formula	space group	system	method	remark	result
diamond cubic Si	Fd3̄m	complex of substitutional As and substitutional C, charge -1, atom: C with 3 Si at 1.87 to 1.88 Å, part of the defect	PBEsol ΔSCF on r2SCAN geometries	such values missed their lab check; one k-point can split like atoms by about 0.3 eV	C 1s core-level shift with respect to C_Si in the 0 charge state -1.95 eV
gas-phase dissociative electron attachment e⁻ + FeCpH(CO)2 → FeCpH(CO)⁻ + CO	-	-	B2GP-PLYP-D3(BJ)//ωB97X-D3(BJ)	not checked against measurements; spin-contaminated	thermochemical reaction threshold ΔE(0 K) 1.09 eV
reaction MoOClBr(g) + e⁻ → MoOCl(g) + Br⁻(g)	-	-	PBE0-D3(BJ)//ωB97X-D3(BJ)	not checked against measurements	thermochemical reaction threshold ΔE(0 K) 0.53 eV
YF₃ bulk phase	Pnma	etch reaction YF3(s) + PMe3(g) → YF3(PMe3)(g)	RPBE//r2SCAN+rVV10	only r2SCAN+rVV10 has a lab check's verdict	overall energy of reaction per atom etched 1.66 eV